DFT results

hybrid DFT (HSE06) gives interstitial H in amorphous In-Hf-Zn-O with an In:Hf:Zn atomic ratio of 3:1:2 (mean over 3 sites with 2 In + 1 Hf around the hydroxyl's O) (remark: a learned potential made the glass; not checked against measurements) a lowest single-hop barrier (charge +1, the proton moves to another O) of 0.73 eV.

hybrid DFT (HSE06) gives interstitial hydrogen in amorphous indium magnesium oxide (In:Mg = 5:1) (mean over 5 sites with 2 In + 1 Mg around the hydroxyl's O) (remark: a learned potential made the glass; not checked against measurements) a lowest single-hop barrier (charge +1, the proton moves to another O) of 0.60 eV.

HISS gives interstitial H in amorphous Sn-Zn oxide (Sn:Zn = 1:1) (mean over sites) (remark: a learned potential made the glass; not checked against measurements) a lowest single-hop barrier (charge +1, the proton moves to another O) of 0.80 eV.

HSE06 (relaxed in HSE06) predicts that interstitial fluorine in amorphous indium zinc oxide (In:Zn = 1:3) (mean over sites) (remark: a learned potential made the glass; not checked against measurements; a lower hop is often missed; one hop doesn't show how mobile it is) has a lowest single-hop barrier (charge -1, F moves to another place) of 0.80 eV.

DFT (r2SCAN) gives Cl_O in amorphous In-Zn oxide (In:Zn = 1:1) (mean over sites) (remark: a learned potential made the glass; not checked against measurements; a lower hop is often missed; one hop doesn't show how mobile it is) a lowest single-hop barrier (charge +1, Cl moves to another place) of 2.07 eV.

hybrid DFT (HSE06) gives an O vacancy holding one H in amorphous In-Si oxide (In:Si = 5:1) (mean over 3 sites with 3 In around the site) (remark: a learned potential made the glass; not checked against measurements; in r2SCAN it would probably ionise first at some sites) a lowest single-hop barrier (charge +1, from H on metal to a hydroxyl) of 1.28 eV.